[r²SCAN with half a core hole] InGaZnO₄ in a low-density amorphous state at 5.24 g/cm³, O atom (neighbours Ga at 1.83 Å (which has 4 O), Ga at 1.89 Å (4 O), Zn at 1.94 Å (4 O)), pristine, quenched model 4, 1 eV broadening, energies calibrated against the measured ZnO peak (remark: such values missed their lab check; a learned potential made the glass): onset of the O K-edge absorption (where the cross-section reaches 0.25 Mb) = 533.09 eV, centroid of the O K-edge absorption (over 528 to 548 eV) = 539.26 eV, peak energy of the O K-edge absorption (1st of 2 peaks) = 536.9 eV, peak energy of the O K-edge absorption (2nd of 2 peaks) = 538.3 eV
[r²SCAN with half a core hole] amorphous Ga2O3, O atom (neighbours Ga at 1.94 Å (which has 5 O), Ga at 2.01 Å (5 O), Ga at 2.04 Å (6 O), Ga at 2.04 Å (5 O)), defect-free, quenched sample 4, 1 eV broadening, energy scale calibrated to ZnO's measured peak (remark: such values missed their lab check; a learned potential made the glass): onset of the O K-edge absorption (where the cross-section reaches 0.25 Mb) = 532.68 eV, centroid of the O K-edge absorption (over 528 to 548 eV) = 539.60 eV, peak energy of the O K-edge absorption (1st of 2 peaks) = 534.6 eV, peak energy of the O K-edge absorption (2nd of 2 peaks) = 541.6 eV
[r²SCAN with half a core hole] amorphous In-Ga-Zn-O (In:Ga:Zn = 3:1:1), O atom (neighbours Ga at 1.87 Å (which has 4 O), Ga at 1.91 Å (4 O), In at 2.22 Å (6 O), In at 2.46 Å (6 O); 2.22 Å from the defect) at an O vacancy (charge +2; the missing O was bonded to 1 In and 2 Ga; nearest metals Ga at 2.0 Å, In at 2.1 Å, Ga at 2.3 Å, Zn at 2.7 Å and In at 3.4 Å), smeared by 1 eV, energy axis anchored to the peak position measured for ZnO (remark: such values missed their lab check; a learned potential made the glass): onset of the O K-edge absorption (where the cross-section reaches 0.25 Mb) = 532.63 eV, centroid of the O K-edge absorption (over 528 to 548 eV) = 538.73 eV, peak energy of the O K-edge absorption (1st of 2 peaks) = 535.0 eV, peak energy of the O K-edge absorption (2nd of 2 peaks) = 538.7 eV
[r²SCAN with half a core hole] amorphous In-Ga-Zn-O (In:Ga:Zn = 1:3:2), O atom (neighbours Ga at 1.87 Å (which has 4 O), Ga at 1.87 Å (4 O), Ga at 1.88 Å (4 O)), pristine, quenched model 4, 1 eV broadening, energies calibrated against the measured ZnO peak (remark: such values missed their lab check; a learned potential made the glass): onset of the O K-edge absorption (where the cross-section reaches 0.25 Mb) = 533.32 eV, centroid of the O K-edge absorption (over 528 to 548 eV) = 539.42 eV, peak energy of the O K-edge absorption (1st of 2 peaks) = 535.9 eV, peak energy of the O K-edge absorption (2nd of 2 peaks) = 538.0 eV
[LAK with a full core hole on r²SCAN geometries] amorphous In-Ga oxide (In:Ga = 1:1), O atom (of a hydroxyl; neighbours Ga at 1.93 Å (which has 5 O), In at 2.12 Å (5 O); H at 0.993 Å; 0.99 Å from the defect) at interstitial H (charge +1; as a hydroxyl; nearest metals Ga at 2.4 Å, In at 2.6 Å, In at 2.6 Å, In at 2.9 Å and In at 3.2 Å), 1 eV broadening, energy scale calibrated to ZnO's measured peak (remark: such values missed their lab check; a learned potential made the glass): onset of the O K-edge absorption (where the cross-section reaches 0.25 Mb) = 533.38 eV, centroid of the O K-edge absorption (over 528 to 548 eV) = 539.54 eV, peak energy of the O K-edge absorption (1st of 2 peaks) = 538.5 eV, peak energy of the O K-edge absorption (2nd of 2 peaks) = 546.6 eV
[LAK with a full core hole on r²SCAN geometries] amorphous In-Ga-Zn-O (In:Ga:Zn = 1:2:1), O atom (neighbours Ga at 1.89 Å (which has 4 O), Ga at 1.91 Å (5 O), Zn at 2.14 Å (4 O), In at 2.29 Å (6 O)), pristine, quenched model 3, 1 eV broadening, energies calibrated against the measured ZnO peak (remark: such values missed their lab check; a learned potential made the glass): onset of the O K-edge absorption (where the cross-section reaches 0.25 Mb) = 532.77 eV, centroid of the O K-edge absorption (over 528 to 548 eV) = 538.69 eV, peak energy of the O K-edge absorption (1st of 4 peaks) = 534.8 eV, peak energy of the O K-edge absorption (2nd of 4 peaks) = 538.7 eV, peak energy of the O K-edge absorption (3rd of 4 peaks) = 540.8 eV, peak energy of the O K-edge absorption (4th of 4 peaks) = 544.2 eV
[LAK with a full core hole on r²SCAN geometries] amorphous In-Ga-Zn oxide (In:Ga:Zn = 5:1:6), O atom (neighbours Zn at 1.96 Å (which has 4 O), Zn at 1.99 Å (5 O), Zn at 2.07 Å (4 O), In at 2.18 Å (5 O)), defect-free, quenched sample 4, 1 eV broadening, energy scale calibrated to ZnO's measured peak (remark: such values missed their lab check; a learned potential made the glass): onset of the O K-edge absorption (where the cross-section reaches 0.25 Mb) = 531.67 eV, centroid of the O K-edge absorption (over 528 to 548 eV) = 538.64 eV, peak energy of the O K-edge absorption (1st of 4 peaks) = 533.0 eV, peak energy of the O K-edge absorption (2nd of 4 peaks) = 534.8 eV, peak energy of the O K-edge absorption (3rd of 4 peaks) = 541.4 eV, peak energy of the O K-edge absorption (4th of 4 peaks) = 546.1 eV
[r²SCAN with half a core hole] non-crystalline In-Zn oxide of metal composition In:Zn = 1:3, O atom (neighbours Zn at 1.99 Å (which has 4 O), In at 2.06 Å (4 O), In at 2.18 Å (5 O), In at 2.44 Å (5 O); 2.7 Å from the defect) at an O vacancy (charge 0; the missing O was bonded to 2 In and 1 Zn; nearest metals Zn at 1.6 Å, In at 1.9 Å, In at 2.3 Å, Zn at 2.7 Å and Zn at 3.1 Å), smeared by 1 eV, energy axis anchored to the peak position measured for ZnO (remark: such values missed their lab check; a learned potential made the glass; it may ionize in a larger cell): onset of the O K-edge absorption (where the cross-section reaches 0.25 Mb) = 530.92 eV, centroid of the O K-edge absorption (over 528 to 548 eV) = 538.18 eV, peak energy of the O K-edge absorption (1st of 2 peaks) = 532.8 eV, peak energy of the O K-edge absorption (2nd of 2 peaks) = 536.4 eV